DFT results

crystal	symmetry	functional	result
Ge3IrY3	C2/m	DFT (r2SCAN)	avg. Bader charge (Y) 1.62 e; avg. Bader charge (Ir) -1.61 e; avg. Bader charge (Ge) -1.08 e
Ge6Rh4Sr	I-42m	DFT (r2SCAN)	avg. Bader charge (Sr) 1.38 e; avg. Bader charge (Rh) -0.64 e; avg. Bader charge (Ge) 0.20 e
C7H15BrN2O	P21	r²SCAN+rVV10	avg. Bader charge (C) 0.35 e; avg. Bader charge (H) 0.12 e; avg. Bader charge (O) -1.17 e; avg. Bader charge (N) -1.18 e; avg. Bader charge (Br) -0.74 e
InNi2Pr2	P4/mbm	DFT (r2SCAN)	avg. Bader charge (Pr) 1.30 e; avg. Bader charge (Ni) -0.97 e; avg. Bader charge (In) -0.67 e
LiP3Zn4	R-3m	DFT (r2SCAN)	avg. Bader charge (Li) 0.90 e; avg. Bader charge (Zn) 0.65 e; avg. Bader charge (P) -1.17 e
BaIn	Pmma	DFT (r2SCAN)	avg. Bader charge (Ba) 1.08 e; avg. Bader charge (In) -1.08 e
Hf4ZnIn2	Cmmm	DFT (r2SCAN)	avg. Bader charge (Hf) 0.53 e; avg. Bader charge (Zn) -1.16 e; avg. Bader charge (In) -0.42 e
C3Hf8N3Zn2	P-3m1	DFT (r2SCAN)	avg. Bader charge (Hf) 1.83 e; avg. Bader charge (Zn) -1.08 e; avg. Bader charge (C) -2.14 e; avg. Bader charge (N) -2.02 e
Au4GaLa2Sn3	P-4m2	DFT (r2SCAN)	avg. Bader charge (La) 1.61 e; avg. Bader charge (Au) -1.09 e; avg. Bader charge (Ga) 0.28 e; avg. Bader charge (Sn) 0.29 e
LuAgS2	I41/amd	DFT (r2SCAN)	avg. Bader charge (Ag) 0.46 e; avg. Bader charge (Lu) 2.02 e; avg. Bader charge (S) -1.24 e
Ge3Pt4SbY2	P-4m2	DFT (r2SCAN)	avg. Bader charge (Y) 1.82 e; avg. Bader charge (Pt) -1.16 e; avg. Bader charge (Ge) 0.20 e; avg. Bader charge (Sb) 0.39 e
BaK2O12S12	P2/c	DFT (r2SCAN)	avg. Bader charge (K) 0.91 e; avg. Bader charge (Ba) 1.75 e; avg. Bader charge (S) 1.10 e; avg. Bader charge (O) -1.39 e
BaGa4Rh	Pmma	DFT (r2SCAN)	avg. Bader charge (Ba) 1.21 e; avg. Bader charge (Rh) -1.09 e; avg. Bader charge (Ga) -0.03 e
Sc4Ir2CuZn	R-3m	DFT (r2SCAN)	avg. Bader charge (Sc) 1.57 e; avg. Bader charge (Ir) -2.37 e; avg. Bader charge (Cu) -0.87 e; avg. Bader charge (Zn) -0.68 e
SnTe5Zr4	C2/m	r²SCAN+rVV10	avg. Bader charge (Zr) 1.61 e; avg. Bader charge (Sn) -1.53 e; avg. Bader charge (Te) -0.99 e
ordered SnSe0.5S1.5	Pmn21	r²SCAN+rVV10	avg. Bader charge (Sn) 1.61 e; avg. Bader charge (Se) -0.67 e; avg. Bader charge (S) -0.85 e
Ca2IrRhSb2	Ibam	DFT (r2SCAN)	avg. Bader charge (Ca) 1.35 e; avg. Bader charge (Rh) -0.65 e; avg. Bader charge (Ir) -0.99 e; avg. Bader charge (Sb) -0.53 e
ordered Zr0.5Ti0.5	Pmma	DFT (r2SCAN)	avg. Bader charge (Zr) 0.09 e; avg. Bader charge (Ti) -0.09 e
Cs3I6Rh	C2/m	r²SCAN+rVV10	avg. Bader charge (Cs) 0.82 e; avg. Bader charge (Rh) 0.38 e; avg. Bader charge (I) -0.47 e
Y2MnB10	Pbam	DFT (r2SCAN)	avg. Bader charge (Y) 1.93 e; avg. Bader charge (Mn) 0.55 e; avg. Bader charge (B) -0.44 e
GaSc3Zn2	P-3m1	DFT (r2SCAN)	avg. Bader charge (Sc) 1.43 e; avg. Bader charge (Zn) -1.29 e; avg. Bader charge (Ga) -1.71 e
MoPtRh	I4mm	DFT (r2SCAN)	avg. Bader charge (Mo) 0.88 e; avg. Bader charge (Rh) -0.32 e; avg. Bader charge (Pt) -0.55 e
Sr3V5S11	C2/c	DFT (r2SCAN)	avg. Bader charge (Sr) 1.58 e; avg. Bader charge (V) 1.52 e; avg. Bader charge (S) -1.12 e
dioxomolybdenum(VI) nitrate	P21/c	r²SCAN+rVV10	avg. Bader charge (Mo) 2.76 e; avg. Bader charge (N) 0.91 e; avg. Bader charge (O) -0.57 e